Calculated properties

compound; case; functional; remark; ΔE_mix vs. isostructural 2D HfSnS2Se2 and 2D HfSnTe2Se2 [meV/atom]
Hf2Sn2TeS3Se4; sheet; WC; doubtful: it includes the strain energy of another functional's geometry; -1.752